{"compound": "Al2 As5 B2 In1", "space_group": "P1", "system": "neutral boron vacancy (site 1 of 2), 30-atom supercell, referenced to the pure elements", "method": "HSE", "remark": "doubtful: it includes the strain energy of another functional's geometry", "formation energy [eV]": 2.00}
{"compound": "Fr2ZnTe2", "space_group": "C2/c", "system": "neutral Zn vacancy, 30-atom cell, from the pure elements", "method": "r²SCAN", "formation energy [eV]": 2.74}
{"compound": "C4 Hf1 Nb5", "space_group": "P-1", "system": "neutral hafnium-on-niobium antisite defect (site 1 of 3), 30-atom supercell, referenced to the pure elements", "method": "r²SCAN", "formation energy [eV]": -0.29}
{"compound": "manganese tetrachloride", "space_group": "C2/c", "system": "neutral manganese vacancy, Mn-rich case, periodic cell with 30 atoms", "method": "vdW-DF-C09", "remark": "doubtful: it includes the strain energy of another functional's geometry", "formation energy [eV]": 5.56}
{"compound": "NbV4In", "space_group": "F-43m", "system": "neutral Nb-on-In antisite, 24-atom cell, from the pure elements", "method": "r²SCAN", "formation energy [eV]": -0.57}
{"compound": "Ag1 Mo4 Pt3", "space_group": "Cmm2", "system": "neutral silver vacancy, 32-atom supercell, referenced to the pure elements", "method": "r²SCAN", "formation energy [eV]": 1.01}
{"compound": "S3 Zr2", "space_group": "P-31c", "system": "neutral zirconium vacancy (site 1 of 3), S-rich case, periodic cell with 40 atoms", "method": "SevenNet-0 (machine-learned potential)", "formation energy [eV]": -1.30}
{"compound": "Hf1 N2 Nb1", "space_group": "Pbcm", "system": "neutral hafnium-on-niobium antisite defect, 32-atom supercell, referenced to the pure elements", "method": "N12", "remark": "doubtful: it includes the strain energy of another functional's geometry", "formation energy [eV]": -1.16}
{"compound": "F3 Li1 Ni1", "space_group": "R-3", "system": "neutral nickel vacancy (site 2 of 2), 40-atom supercell, referenced to the pure elements", "method": "WC", "remark": "doubtful: it includes the strain energy of another functional's geometry", "formation energy [eV]": 2.52}
{"compound": "Cu1 F6 Na1 Sr1", "space_group": "P312", "system": "neutral sodium interstitial, 27-atom supercell, referenced to the pure elements", "method": "GGA-PBEsol", "formation energy [eV]": -3.52}
{"compound": "Cr4 Sc1 W1", "space_group": "F-43m", "system": "neutral chromium vacancy, 24-atom supercell, referenced to the pure elements", "method": "r2SCAN-L", "remark": "doubtful: it includes the strain energy of another functional's geometry", "formation energy [eV]": 3.01}
{"compound": "Ca3 La1 Zn8", "space_group": "P3", "system": "neutral zinc vacancy (site 3 of 4), 36-atom supercell, referenced to the pure elements", "method": "PET-OMat-S (machine-learned potential)", "formation energy [eV]": 0.92}